crystal & space group & system & functional & result & experiment \\
\hline
Ti$_8$W$_2$Ir & C2/m & - & DFT-PBEsol & ΔE$_f$ -0.2 eV/atom & - \\
SrIn$_2$S$_4$ & Pnma & - & r2SCAN+rVV10 & D$_{calc}$ 4.74 g cm⁻³; ΔE vs. competing phases -46 meV atom⁻¹; cohesive energy 4.10 eV/atom & - \\
ordered In$_{0.75}$Ga$_{0.25}$N & Cm & - & DFT-HSE06 & theoretical bandgap energy 1.0 eV & - \\
SrGa$_2$O$_4$ & P2$_1$/c & - & DFT-r2SCAN & D$_{calc}$ 4.81 g cm⁻³; ΔE vs. competing phases -17 meV atom⁻¹; cohesive energy 5.15 eV/atom & - \\
YAgTe2 & P-421m & (001) surface & r2SCAN+rVV10 & IP 5.3 eV & - \\
rutile ZnF$_2$ & P4$_2$/mnm & - & DFT-r2SCAN & total magnetic moment per atom 0.0 μB/atom & - \\
BiO$_2$ & C2/c & - & DFT-r2SCAN & K$_0$ 79 GPa & - \\
LaPd$_3$Pt$_2$(2 0 1) & Cmmm & - & DFT-r2SCAN & surface energy 1.5 J m-2 & - \\
Ca2Zn5Ge & Cmcm & - & r2SCAN+rVV10 & K$_0$ 65 GPa & - \\
CoSbSe & P2/m & - & DFT-r2SCAN & D$_{calc}$ 7.62 g cm⁻³; ΔE vs. competing phases 122 meV atom⁻¹; cohesive energy 3.44 eV/atom; electronic DOS g(E$_F$) 0.44 per eV per atom & CoSbSe (marcasite type, Pnnm): density 7.68 g/cm³ (298 K, X-ray density) \\
RbCOF$_3$ & P2$_1$/c & - & DFT-HSE06 & theoretical bandgap energy 8.5 eV & - \\
Ti$_4$BC$_3$ & Pm$\bar{3}$m & - & DFT-r2SCAN & total magnetic moment per atom 0.0 μB/atom & - \\
ZnAlSbTe & R3m & - & r2SCAN+rVV10 & D$_{calc}$ 4.95 g cm⁻³; ΔE vs. competing phases 9 meV atom⁻¹; cohesive energy 3.06 eV/atom & - \\
VFe$_2$B$_4$ & Immm & - & DFT-PBEsol & D$_{calc}$ 6.35 g cm⁻³; ΔE vs. competing phases -3 meV atom⁻¹; electronic DOS g(E$_F$) 0.56 per eV per atom & - \\
Ta$_8$W & I4/mmm & - & r2SCAN+rVV10 & D$_{calc}$ 17.10 g cm⁻³; ΔE vs. competing phases 9 meV atom⁻¹; cohesive energy 8.37 eV/atom; electronic DOS g(E$_F$) 1.08 per eV per atom & - \\
LaGaTe$_2$ & R$\bar{3}$m & neutral Ga vacancy, Ga-rich regime & DFT-r2SCAN & formation energy E$_f$ 0.0 eV & - \\
LiIrB(1 1 1) & Fddd & - & the study of adsorption in HSE06 (starting from r2SCAN's structures) & energy of sulfur adsorption with the Heyd–Scuseria–Ernzerhof (HSE06) functional -2.484 eV & - \\
ordered Ga$_{0.5}$Al$_{0.5}$Sb$_{0.5}$As$_{0.5}$(11$\bar{2}$0) & R3m & - & r2SCAN+rVV10 & surface energy 0.7 J m-2 & - \\
Ca$_2$GaGeN & P2$_1$/m & - & DFT-r2SCAN & modulus of elasticity in shear 28 GPa; Young's modulus of elasticity 67 GPa & - \\
KAgTe & P4/nmm & - & DFT-HSE06 & theoretical direct band gap 1.62 eV; bandgap calculated with spin–orbit coupling (SOC) 1.38 eV & - \\
Nb$_2$IrTe$_6$(0001) & P$\bar{3}$1m & - & r2SCAN+rVV10 & workfunction 4.7 eV & - \\
CuMg$_2$GaS$_4$ & I$\bar{4}$2m & - & DFT-HSE06 & theoretical direct band gap 2.96 eV & - \\
PbMg$_{14}$FeSi$_8$O$_{32}$ & P$\bar{1}$ & - & r2SCAN+U & modulus of elasticity in shear 74 GPa; Young's modulus of elasticity 187 GPa & - \\
CaGdZn4 & Imm2 & - & DFT-r2SCAN & maximum local moment m$_{max}$ 7.19 μ_B; μ$_{0M}$ 0.00 T; magnitude of the spin polarisation of the Fermi-level density of states 0.00 %; energy advantage of parallel spin alignment over the best alternative arrangement -9 meV per magnetic atom & - \\
BaSrInSbO$_6$ & F$\bar{4}$3m & - & DFT-r2SCAN & K$_0$ 153 GPa & - \\
SrGaN & P4/nmm & - & DFT-HSE06 & D$_{calc}$ 5.07 g cm⁻³; ΔE vs. competing phases 39 meV atom⁻¹ & - \\
Cd6SnO8 & Fm-3m & - & DFT-r2SCAN & formation energy of a surface O vacancy 1.73 eV & - \\
Gd$_3$Pt$_4$Zn$_4$(1 2 1) & Immm & - & DFT-r2SCAN & surface energy 1.2 J m-2 & - \\
ScInTe$_3$ & R3m & - & HSE06+D3 & theoretical direct band gap 1.59 eV; bandgap calculated with spin–orbit coupling (SOC) 0.83 eV; D$_{calc}$ 5.81 g cm⁻³; ΔE vs. competing phases 17 meV atom⁻¹ & - \\
BaGa$_2$Se$_4$ & Cccm & - & the study of doping limits (r2SCAN+rVV10, against HSE06's band edges) & n-type Fermi-level limit below E$_C$ -0.06 eV; p-type doping limit relative to the valence band maximum 0.16 eV & - \\
Sc$_2$Co$_{12}$P$_7$ & P$\bar{6}$ & - & DFT-r2SCAN & D$_{calc}$ 7.08 g cm⁻³; ΔE vs. competing phases 1 meV atom⁻¹; cohesive energy 4.95 eV/atom; electronic DOS g(E$_F$) 0.35 per eV per atom & - \\
Sr2Bi2S5 & Pnma & neutral S vacancy, S-rich & HSE06+D3 & formation energy E$_f$ 2.1 eV & - \\